Simulation summary

r2SCAN run on FrYSe2 [R-3m], uniaxial [11-20] strain of -1.6% (remark: without LO-TO splitting) finished: highest optical phonon frequency at Γ = 205 cm-1
r2SCAN run on In2TlAl2Sb5 [Imm2], 1.5 GPa (remark: without LO-TO splitting) finished: highest optical phonon frequency at Γ = 319 cm-1
PBEsol run on Ti4GeSiC2 [P-6m2] (remark: without LO-TO splitting) finished: highest optical phonon frequency at Γ = 648 cm-1
r2SCAN+D3(BJ) run on HOF [P2_12_12_1], 4 GPa (remark: without LO-TO splitting) finished: highest optical phonon frequency at Γ = 3369 cm-1